DFT results

Within HSE06 hybrid DFT, Rb2Li2PtO4 in C2/m, #12 (in the unit cell of K2Li2PtO4) is found to have a calculated energy band gap of 2.97 eV.
Within DFT (PBEsol), Yb6NbO12 in R-3 (on the lattice of Y6NbO12) is found to have a calculated energy band gap of 0.00 eV.
V3Pd2 in I4/mmm, #139 was studied in HSE06 hybrid DFT, where its atomic volume equals 13.8 A^3/atom.
Within r2SCAN meta-GGA, CrB4 in Immm, #71 is found to have a minimum optical phonon frequency ω_min at the Γ point (imaginary modes negative) of 382.2 cm^-1.